Task: estimate the HSE06 result for As on Si's site next to interstitial H in alpha-quartz SiO2 [P3221] (remark: As_Si–H_i(+2) is lower with its parts further apart).
Answer: binding energy (positive if they attract) (As_Si(+1) + H_i(+1) → As_Si–H_i(+2)) -1.41 eV

Task: estimate the r²SCAN result for a vacancy–Si defect pair (v$_{O}$–Si$_{Ga}$) in monoclinic Ga$_{2}$O$_{3}$.
Answer: binding energy (positive if they attract) (Si_Ga(+1) + v_O(0) → Si_Ga–v_O(+1)) -1.08 eV

Q: What does r²SCAN give for a Sn–Li defect pair (Sn$_{In}$–Li$_{Zn}$) in InGaZnO$_{4}$ [P2/m] (compositionally ordered alloy)?
A: The binding energy (positive if they attract) (Li_Zn(-1) + Sn_In(+1) → Li_Zn–Sn_In(0)) is 0.35 eV.

Q: What does r²SCAN give for a Ta–Al defect pair (Ta$_{Hf}$–Al$_{Hf}$) in HfO$_{2}$ [Pca2$_{1}$]?
A: The binding energy (positive if they attract) (Al_Hf(0) + Ta_Hf(+1) → Al_Hf–Ta_Hf(+1)) is 0.26 eV, the binding energy (positive if they attract) (Al_Hf(-1) + Ta_Hf(+1) → Al_Hf–Ta_Hf(0)) is 0.39 eV, the binding energy (positive if they attract) (Al_Hf(-1) + Ta_Hf(0) → Al_Hf–Ta_Hf(-1)) is 0.08 eV and the binding energy (positive if they attract) (Al_Hf(-1) + Ta_Hf(-1) → Al_Hf–Ta_Hf(-2)) is -0.10 eV.

Task: estimate the HSE06 result for a Ga–Al defect pair (Ga$_{Hf}$–Al$_{Zr}$) in HfZrO$_{4}$ [Pc] (compositionally ordered alloy) (remark: the host may rearrange around Al_Zr–Ga_Hf(0)).
Answer: binding energy (positive if they attract) (Al_Zr(0) + Ga_Hf(0) → Al_Zr–Ga_Hf(0)) 1.05 eV

Q: What does HSE06 give for a Ge–Ca defect pair (Ge$_{Ga}$–Ca$_{Ga}$) in GaN?
A: The binding energy (positive if they attract) (Fermi level at the valence band's top) is 0.20 eV, the binding energy (positive if they attract) (Fermi level at mid-gap) is 0.55 eV, the binding energy (positive if they attract) (Fermi level at the conduction band's bottom) is 0.55 eV and the binding energy (positive if they attract) (between neutral defects) is 3.26 eV.

Q: What does HSE06 give for a Cl–Ca defect pair (Cl$_{O}$–Ca$_{Al}$) in α-Al$_{2}$O$_{3}$?
A: The binding energy (positive if they attract) (Ca_Al(+1) + Cl_O(+1) → Ca_Al–Cl_O(+2)) is 0.54 eV, the binding energy (positive if they attract) (Ca_Al(0) + Cl_O(+1) → Ca_Al–Cl_O(+1)) is 0.87 eV and the binding energy (positive if they attract) (Ca_Al(-1) + Cl_O(+1) → Ca_Al–Cl_O(0)) is 1.02 eV.

Q: What does PBE0 give for a vacancy–Ta defect pair (v$_{Zr}$–Ta$_{Zr}$) in monoclinic ZrO$_{2}$ [P2$_{1}$/c] (remark: the host may rearrange around Ta_Zr–v_Zr(+1); the host may rearrange around v_Zr(0); v_Zr can rearrange into a lower defect)?
A: The binding energy (positive if they attract) (Ta_Zr(+1) + v_Zr(0) → Ta_Zr–v_Zr(+1)) is 0.22 eV.